Cd2ZnHg3S5Te (P1) | GGA-PBEsol | energy of mixing from Cd2Zn4S5Te and Cd2Hg4S5Te in the P3 structure -0.616 meV/atom